the Al(acac)(CH3)2 adsorbate on the (321) facet of molybdenum (acac: acetylacetonate) was studied in rev-vdW-DF2 (remark: this method missed its lab check on binding energies; some starts fell apart, so it may be short-lived), where its harmonic free energy of adsorption at 10 Pa (200 °C) equals -2.04 eV, its harmonic free energy of adsorption at 10 Pa (300 °C) equals -1.71 eV and its harmonic free energy of adsorption at 10 Pa (400 °C) equals -1.39 eV.

atomic F adsorbed on Mo/Si-terminated tetragonal MoSi2(110) was studied in rev-vdW-DF2 (remark: this method missed its lab check on binding energies), where its harmonic free energy of adsorption at 10 Pa (200 °C) equals -3.95 eV, its harmonic free energy of adsorption at 10 Pa (300 °C) equals -3.74 eV and its harmonic free energy of adsorption at 10 Pa (400 °C) equals -3.54 eV.

Within optB88-vdW//rev-vdW-DF2, the cyclic adsorbate cyclo[C(CH2)CHCHCHCH] on a Ru(0001) slab (remark: the same calculation in rev-vdW-DF2 missed its lab check on binding energies) is found to have a harmonic free energy of adsorption at 10 Pa (200 °C) of -2.23 eV, a harmonic free energy of adsorption at 10 Pa (300 °C) of -1.94 eV and a harmonic free energy of adsorption at 10 Pa (400 °C) of -1.66 eV.